We ran r²SCAN+rVV10 on SiTe in F-43m, no. 216 and found that its DOS within ~0.2 eV of EF is 0.451 states/eV per atom, its mean carrier speed at the Fermi energy is 5.331 10⁵ m/s and its energy per atom referenced to the Cmc21 structure is 717.4 meV/atom.

We ran mTASK on MoPt2Se4Te2 in P-3m1, no. 164 and found that its DOS within ~0.2 eV of EF is 0.270 states/eV per atom, its spin polarisation of the electronic states near the Fermi level is 56.00 % and its maximum spin magnetic moment on a single atom is 2.601 Bohr magnetons.